HSE06 hybrid DFT run on Ti6CSb2 (space group Fm-3m), (111) facet, 4.8 Å film finished: ionization energy = 4.22 eV